Pt2GeSi (space group P21/m), -0.5% biaxial strain in the (001) plane by DFT-PBEsol → cell volume per atom 15.4 Å3/atom
monoclinic ordered Ta₀.₂₅Nb₀.₇₅As₀.₅P₀.₅ (space group #8) by DFT-PBEsol → minimum first-shell distance around P 2.508 angstrom, longest P–X distance (X = first-shell neighbor) 2.535 angstrom
Si2CGe (space group P-4m2), +2% biaxial strain in the (001) plane, other dimensions held by GFN1-xTB (tight binding) → average DOS within approximately ±0.2 eV of the Fermi level 0.078 states/eV per atom, E_strained − E_unstrained 11.19 meV per atom, average in-plane stress (σ_xx + σ_yy)/2 (tensile > 0) 5.335 GPa
rhombohedral PtTe (space group #166), (0001) biaxial strain, ε = -1% by DFT (LDA) → average DOS within approximately ±0.2 eV of the Fermi level 0.490 states/eV per atom, mean Fermi velocity ⟨v_F⟩ 7.906 10⁵ m/s, E_strained − E_unstrained 2.099 meV per atom, average in-plane stress (σ_xx + σ_yy)/2 (tensile > 0) -1.475 GPa
orthorhombic Nb₄HfN₅ (space group #71), under 15 GPa pressure by DFT-PBEsol → longest Hf–X distance (X = first-shell neighbor) 2.154 angstrom, volume change -4.209 %
orthorhombic PdPtSi (space group #38), (001) biaxial strain, ε = +1.6% by DFT-PBEsol → cell volume per atom 14.3 Å3/atom
ScIn3 (space group Pm-3m), on the lattice of LaIn3 by LDA+U (remark: doubtful) → average DOS within approximately ±0.2 eV of the Fermi level 0.516 states/eV per atom
cubic NiFeCr₆ (space group #200) by SevenNet-l3i5 (machine-learned potential) → B_0 237 GPa